Simulation summary

vdW-DF-C09 predicts that a sheet of Hf4ZrS5Se5 [Cm] (2 layers) (remark: doubtful) has an ionization potential of 5.76 eV.
r2SCAN+rVV10 gives the (010) surface of Rb2CaZn2Se4 [C2/m] (6.2 Å film) an ionization potential of 3.58 eV.
HISS gives the (100) surface of Rb2TiCl4Br2 [I4/mmm] (7.1 Å film) an ionization potential of 8.09 eV.
r2SCAN+D3(BJ) gives a (0 0 1)-oriented surface of Ba₂Si [Pnma] (5.0 Å film) an ionization potential of 1.78 eV.
PBEsol predicts that the (110) surface of K3NbSe2Te2 [Fmm2] (16.2 Å film) has an ionization potential of 5.14 eV.
r²SCAN predicts that a (1 0 0)-oriented surface of MgHg₂Te₃ [Cmc2₁] (6.9 Å film) has an ionization potential of 5.75 eV.
HLE16 predicts that a (0 1 0)-oriented surface of Cu₂O₃ [Fdd2] (5.9 Å film) has an ionization potential of 8.59 eV.
HSE06+D3(BJ) gives an ultrathin sheet of Bi₄Sb₂S₂Te₇ [P1] (1 layer) (remark: doubtful) an ionization potential of 5.81 eV.
r2SCAN+D4 gives the (010) surface of KAsF6 [C2/m] (11.5 Å film) an ionization potential of 9.91 eV.
BEEF-vdW predicts that the (11-20) surface of RbCaCl3 [R3c] (7.5 Å film) has an ionization potential of 7.20 eV.
HSE06 gives a (11-20)-oriented surface of BaTlSb [P6₃mc] (9.7 Å film) an ionization potential of 3.58 eV.
r²SCAN predicts that the (11-20) surface of Ge6SiC [R3m] (3.8 Å film) has an ionization potential of 5.02 eV.